DFT results

Within rev-vdW-DF2, a sheet of GeBrI (two layers, parallel, I over Ge) (remark: doubtful) is found to have an ionization potential of 6.60 eV.

Within PET-MAD-S 1.6 (machine-learned potential), Ag$_{2}$Li$_{4}$BiSb (space group No. 129) (2 + 2 superlattice) (remark: doubtful: the cells may differ in a second way, such as a distortion that only some of them made, so their differences needn't come from the stated change) is found to have a volume of 18.4 Å³/atom.

Within SevenNet-l3i5 (machine-learned potential), Y$_{6}$AlGaC$_{2}$ (space group No. 166) (2 + 2 superlattice) is found to have a volume of 23.3 Å³/atom.

NbWS3Te (space group P3m1) (1 + 1 superlattice) was studied in r2SCAN, where its calculated band gap equals 0.00 eV.

Mn$_{3}$Fe$_{3}$Ge$_{2}$ (space group No. 187) was studied in LDA, where its density of states within about 0.4 eV of the Fermi level equals 1.133 states/eV per atom, its spin polarisation near the Fermi level equals 5.45 % and its largest spin moment on one atom equals 1.564 μB.

Within PBE+D3(BJ), a sheet of BiSbSTe$_{2}$ (two layers, turned 180°, Te over Te) is found to have a lattice constant a of 4.170 Å, a mean distance to the nearest neighbour of 2.960 Å, a height between the outermost atoms of 17.75 Å and a spacing of the two layers' centres of 10.78 Å.

Cd$_{2}$ZnHgS$_{2}$Se$_{2}$ (space group No. 160) (1 + 1 superlattice) was studied in Stillinger-Weber (force field), where its elastic constant C44 equals 29.43 GPa, its Poisson's ratio (Hill average) equals 0.278, its longitudinal speed of sound in a polycrystal equals 4.253 km/s, its transverse speed of sound in a polycrystal equals 2.359 km/s and its elastic Debye temperature equals 267.2 K.

AlIn$_{2}$GaN$_{4}$ (space group No. 8) (1 + 1 superlattice) was studied in PBE0@PBE, where its calculated band gap equals 2.33 eV.

Within PBEsol, Sc$_{2}$TaNbRu$_{4}$ (space group No. 129) (2 + 2 superlattice) is found to have a bulk modulus of 219 GPa.

Co2Cu2AlIn (space group P3m1) (1 + 1 superlattice) was studied in PBE, where its magnetic moment equals 0.44 μB/atom.

LaScTaNbO8 (space group Cm) (1 + 1 superlattice) was studied in r²SCAN+D3(BJ)-ATM (remark: doubtful: it includes the strain energy of another functional's geometry), where its formation energy equals -3.37 eV/atom.

Al$_{6}$SnAu (space group No. 123) (1 + 1 superlattice) was studied in PBE (remark: doubtful: it includes the strain energy of another functional's geometry), where its formation energy equals 0.03 eV/atom.

HfZrTi$_{2}$Ge$_{4}$ (space group No. 25) (2 + 2 superlattice) was studied in PET-MAD-S 1.6 (machine-learned potential), where its volume equals 17.3 Å³/atom.

TiClF (space group No. 194) was studied in SCAN, where its density of states within about 0.4 eV of the Fermi level equals 0.671 states/eV per atom, its spin polarisation near the Fermi level equals 48.69 % and its largest spin moment on one atom equals 1.015 μB.

KLaHfTiO6 (space group Pmm2) (2 + 2 superlattice) was studied in PBE (remark: doubtful: it includes the strain energy of another functional's geometry), where its formation energy equals -3.11 eV/atom.

Within rev-vdW-DF2, SnGe$_{3}$S$_{2}$TeSe (space group No. 6) (2 + 2 superlattice) is found to have a formation energy of -0.31 eV/atom.

Within PBE, ordered Al$_{0.5}$Ga$_{0.5}$N (space group No. 187) (1 + 1 superlattice) is found to have a hole mass (harmonic mean over directions) of 0.418 m_e.

LaCeCu2Sn2 (space group P-3m1) (1 + 1 superlattice) was studied in PBEsol, where its magnetic moment equals 0.14 μB/atom.

Within PBE, AgIr (space group No. 123) (1 + 1 superlattice) is found to have a volume of 16.1 Å³/atom.

BaSrZrSnO6 (space group P4/mmm) (2 + 2 superlattice) was studied in rigid-ion Morse (force field), where its shear modulus (Hill average) equals 97.45 GPa, its Young's modulus (Hill average) equals 244.9 GPa, its elastic constant C11 equals 335.3 GPa, its elastic constant C12 equals 85.21 GPa, its elastic constant C13 equals 85.11 GPa and its elastic constant C33 equals 326.3 GPa.

ZnO (space group P4/nmm) was studied in r²SCAN+rVV10 (remark: doubtful), where its density of states within about 0.4 eV of the Fermi level equals 0.035 states/eV per atom.

CdMg3Se2S2 (space group Cm) (1 + 1 superlattice) was studied in TPSS, where its formation energy equals -1.21 eV/atom.

C15 ZrV$_{2}$ (space group No. 227) was studied in PET-OMat-S (machine-learned potential), where its formation energy equals 0.04 eV/atom.

CoNiAgCuSn$_{4}$ (space group No. 10) (1 + 1 superlattice) was studied in PBEsol, where its formation energy equals -0.11 eV/atom.